First-principles data

With rev-vdW-DF2//r²SCAN+rVV10, we obtain for the etch step (*O)2SiF2 + HF(g) + H2O(g) → (*O)SiF3 + *OH + H2O(g) (HF breaking the Si-O back bond, with H2O as the proton's relay; once the site has reacted with 2 HF) on siloxane-terminated α-quartz SiO2(0001), bare (lateral cell size: 1.44 nm²) (remark: not checked against measurements; a better way to the gas may need less) a desorption energy E_des of the volatile product of 0.59 eV. Calculations on the etch step (*Si)3Si(OH) + H2O(g) + H2O(g) → (*Si)2Si(OH)2 + *SiH + H2O(g) (H2O breaking the Si-Si back bond, with a second H2O as the proton's relay) on OH/Si(111) at 1 ML coverage (one OH on every topmost Si) (lateral cell size: 1.15 nm²) with RPBE//r²SCAN+rVV10 (remark: not checked against measurements; a better way to the gas may need less) yield a desorption energy E_des of the volatile product of 0.35 eV. Calculations on the reaction N-H* + Sn(iPr)(NMe2)3 → N-Sn(iPr)(NMe2)2* + HNMe2 (first ligand exchange) on (0001) surface of β-Si3N4 covered with NH2 (6.0 nm⁻²) and NH (6.0 nm⁻²) (computational cell spanning 1.50 nm^2) with r²SCAN+rVV10 (remark: not checked against measurements; includes a rearrangement after desorption) yield a volatile by-product desorption energy of -0.39 eV.